Calculated properties

adsorbate-free RuAl(110), ordered monolayer of the phosphonic acid C11H25O4P (R-PO(OH)2 → RPO3H* + ½ H2, R = 11-hydroxyundecyl), 3.99 molecules/nm², 1 per cell | rev-vdW-DF2 (remark: not checked against measurements; r2SCAN+rVV10's magnetism here may be an artefact) | energy of reaction per attached molecule starting from the unfunctionalised substrate and the gas (negative if downhill) -2.82 eV | ΔE_rxn per unit area (vs uncoated surface + gas, negative if exothermic) -11.3 eV/nm² | work function of the bare surface 4.95 eV
adsorbate-free NiAl(110), ordered monolayer of the phosphonic acid C12H27O3P (R-PO(OH)2 → RPO3H* + ½ H2, R = dodecyl), 3.46 molecules/nm², 2 per cell | r2SCAN+rVV10 on rev-vdW-DF2 geometries (remark: not checked against measurements) | energy of reaction per attached molecule starting from the unfunctionalised substrate and the gas (negative if downhill) -3.19 eV | work function of the bare surface 4.87 eV
4H-SiC(0001), with one OH on each top Si atom, ordered monolayer of the aminosilane C16H37NSi (O-H* + R-SiMe2(NMe2) → O-SiMe2R* + HNMe2, R = dodecyl), 2.04 molecules/nm², 1 per cell | r2SCAN+rVV10 on rev-vdW-DF2 geometries (remark: not checked against measurements; on the hexagonally stacked one of this polytype's two terraces) | energy of reaction per attached molecule starting from the unfunctionalised substrate and the gas (negative if downhill) -1.20 eV
bare tetragonal SrTiO3(001), TiO2-ended, ordered monolayer of the carboxylic acid C5H10O2 (R-COOH → RCOO* + H*, R = butyl, H* on a surface anion), 4.95 molecules per nm², 3 per cell | optB88-vdW on rev-vdW-DF2 geometries (remark: not checked against measurements) | energy of reaction per attached molecule starting from the unfunctionalised substrate and the gas (negative if downhill) -2.23 eV
(111) face of bare platinum, ordered monolayer of the amine C12H27N (R-NH2 → RNH2*, R = dodecyl), 5 molecules/nm², 1 per cell | optB88-vdW on rev-vdW-DF2 geometries (remark: not checked against measurements) | energy of reaction per attached molecule starting from the unfunctionalised substrate and the gas (negative if downhill) -2.22 eV
bare WC(0001), ending in W, ordered monolayer of the phosphonic acid C12H27O3P (R-PO(OH)2 → RPO3H* + ½ H2, R = dodecyl), 3.42 molecules/nm², 1 per cell | r2SCAN+rVV10 on rev-vdW-DF2 geometries (remark: not checked against measurements) | energy of reaction per attached molecule starting from the unfunctionalised substrate and the gas (negative if downhill) -3.56 eV | work function of the bare surface 5.14 eV
clean β-Ga2O3 (010) surface, ordered monolayer of the alcohol C8H18O (R-OH → RO* + H*, R = octyl, H* on a surface anion), 2.91 molecules/nm², 2 per cell | r2SCAN+rVV10 on rev-vdW-DF2 geometries (remark: not checked against measurements; the uncoated surface has a lower, rebuilt form; includes a rearrangement of the surface) | energy of reaction per attached molecule starting from the unfunctionalised substrate and the gas (negative if downhill) -2.68 eV
bare TiO2(110) in the rutile structure, ordered monolayer of the sulfonic acid C18H38O3S (R-SO3H → RSO3* + H*, R = octadecyl, H* on a surface anion), 3.49 molecules/nm², 2 per cell | rev-vdW-DF2 (remark: not checked against measurements; sensitive to the slab's thickness) | energy of reaction per attached molecule starting from the unfunctionalised substrate and the gas (negative if downhill) -3.28 eV | ΔE_rxn per unit area (vs uncoated surface + gas, negative if exothermic) -11.4 eV/nm²
(111) face of bare silver, ordered monolayer of the amine C10H6F17N (R-NH2 → RNH2*, R = 1H,1H,2H,2H-perfluorodecyl), 3.47 molecules/nm², 1 per cell | BEEF-vdW on rev-vdW-DF2 geometries (remark: not checked against measurements) | energy of reaction per attached molecule starting from the unfunctionalised substrate and the gas (negative if downhill) -1.18 eV | work function of the bare surface 4.63 eV
(111) face of bare aluminum, ordered monolayer of C6H6O (R-OH → RO* + ½ H2, R = phenyl), 4.15 molecules/nm², 2 per cell | r2SCAN+rVV10 on rev-vdW-DF2 geometries (remark: not checked against measurements; a thicker slab binds a little more weakly) | energy of reaction per attached molecule starting from the unfunctionalised substrate and the gas (negative if downhill) -1.31 eV
(111) face of bare iridium, ordered monolayer of the phosphonic acid C12H24F3O3P (R-PO(OH)2 → RPO3H* + ½ H2, R = 12,12,12-trifluorododecyl), 3.93 molecules/nm², 1 per cell | rev-vdW-DF2 (remark: not checked against measurements; a thicker slab probably binds a little more strongly) | energy of reaction per attached molecule starting from the unfunctionalised substrate and the gas (negative if downhill) -2.26 eV | ΔE_rxn per unit area (vs uncoated surface + gas, negative if exothermic) -8.9 eV/nm²
(111) face of bare rhodium, ordered monolayer of the phosphonic acid C4H11O3P (R-PO(OH)2 → RPO3* + H2, R = butyl), 4.02 molecules/nm², 1 per cell | BEEF-vdW on rev-vdW-DF2 geometries (remark: not checked against measurements) | energy of reaction per attached molecule starting from the unfunctionalised substrate and the gas (negative if downhill) -0.55 eV | work function of the bare surface 5.36 eV
(110) face of bare niobium, ordered monolayer of the thiol C10H5F17S (R-SH → RS* + ½ H2, R = 1H,1H,2H,2H-perfluorodecyl), 3.26 molecules/nm², 1 per cell | optB88-vdW on rev-vdW-DF2 geometries (remark: not checked against measurements) | energy of reaction per attached molecule starting from the unfunctionalised substrate and the gas (negative if downhill) -3.79 eV
(0001) face of bare titanium, ordered monolayer of the carboxylic acid C7H6O2 (R-COOH → RCOO* + ½ H2, R = phenyl), 3.85 molecules/nm², 2 per cell | r2SCAN+rVV10 on rev-vdW-DF2 geometries (remark: not checked against measurements; r2SCAN+rVV10's magnetism here may be an artefact; a carboxylate has bent over, and binds through its carbon too; without spin, though the layer may be magnetic) | energy of reaction per attached molecule starting from the unfunctionalised substrate and the gas (negative if downhill) -5.61 eV
(111) face of bare gold, ordered monolayer of the thiol C11H24OS (R-SH → RS* + ½ H2, R = 11-hydroxyundecyl), 3.92 molecules/nm², 2 per cell | optB88-vdW on rev-vdW-DF2 geometries (remark: not checked against measurements; without the metal adatoms that real thiolates bind; without the herringbone reconstruction) | energy of reaction per attached molecule starting from the unfunctionalised substrate and the gas (negative if downhill) -1.81 eV
(10-10) face of bare ruthenium, ordered monolayer of the phosphonic acid C4H11O3P (R-PO(OH)2 → RPO3H* + ½ H2, R = butyl), 4.36 molecules/nm², 1 per cell | BEEF-vdW on rev-vdW-DF2 geometries (remark: not checked against measurements) | energy of reaction per attached molecule starting from the unfunctionalised substrate and the gas (negative if downhill) -2.21 eV | work function of the bare surface 4.96 eV
clean (-111) surface of monoclinic ZrO2, ordered monolayer of the alcohol C8H18O (R-OH → RO* + H*, R = octyl, H* on a surface anion), 4.51 molecules/nm², 2 per cell | r2SCAN+rVV10 on rev-vdW-DF2 geometries (remark: not checked against measurements; protons moved, so the layer isn't quite the equation's product) | energy of reaction per attached molecule starting from the unfunctionalised substrate and the gas (negative if downhill) -1.97 eV
clean wurtzite ZnO(10-10) slab, ordered monolayer of the amine C4H11N (R-NH2 → RNH2*, R = butyl), 3.98 molecules/nm², 2 per cell | optB88-vdW on rev-vdW-DF2 geometries (remark: not checked against measurements) | energy of reaction per attached molecule starting from the unfunctionalised substrate and the gas (negative if downhill) -1.81 eV
Ge(111):H (1 H per topmost Ge), ordered monolayer of the alkene C10H20 (Ge-H* + R-CH=CH2 → Ge-CH2CH2R*, R = octyl), 3.61 molecules/nm², 1 per cell | optB88-vdW on rev-vdW-DF2 geometries (remark: not checked against measurements) | energy of reaction per attached molecule starting from the unfunctionalised substrate and the gas (negative if downhill) -2.22 eV
adsorbate-free hexagonal-phase La2O3(0001), ordered monolayer of the sulfonic acid C18H38O3S (R-SO3H → RSO3* + H*, R = octadecyl, H* on a surface anion), 4.99 molecules/nm², 2 per cell | BEEF-vdW on rev-vdW-DF2 geometries (remark: not checked against measurements; includes a rearrangement of the surface) | energy of reaction per attached molecule starting from the unfunctionalised substrate and the gas (negative if downhill) -1.72 eV
adsorbate-free AlN(10-10), ordered monolayer of the amine C18H39N (R-NH2 → RNH2*, R = octadecyl), 2.59 molecules/nm², 2 per cell | BEEF-vdW on rev-vdW-DF2 geometries (remark: not checked against measurements; protons moved, so the layer isn't quite the equation's product) | energy of reaction per attached molecule starting from the unfunctionalised substrate and the gas (negative if downhill) -3.53 eV
adsorbate-free TiN(100), ordered monolayer of the phosphonic acid C11H26NO3P (R-PO(OH)2 → RPO3H* + ½ H2, R = 11-aminoundecyl), 3.2 molecules/nm², 2 per cell | BEEF-vdW on rev-vdW-DF2 geometries (remark: not checked against measurements) | energy of reaction per attached molecule starting from the unfunctionalised substrate and the gas (negative if downhill) -3.34 eV | work function of the bare surface 3.14 eV
bare Co(0001), ordered monolayer of the phosphonic acid C12H11O3P (R-PO(OH)2 → RPO3H* + ½ H2, R = biphenyl-4-yl), 4.76 molecules per nm², 2 per cell | optB88-vdW on rev-vdW-DF2 geometries (remark: not checked against measurements) | energy of reaction per attached molecule starting from the unfunctionalised substrate and the gas (negative if downhill) -2.58 eV
(110) face of bare tantalum, ordered monolayer of the thiol C12H10S (R-SH → RS* + ½ H2, R = biphenyl-4-yl), 5.21 molecules/nm², 2 per cell | rev-vdW-DF2 (remark: not checked against measurements) | energy of reaction per attached molecule starting from the unfunctionalised substrate and the gas (negative if downhill) -3.11 eV | ΔE_rxn per unit area (vs uncoated surface + gas, negative if exothermic) -16.2 eV/nm² | work function of the bare surface 5.02 eV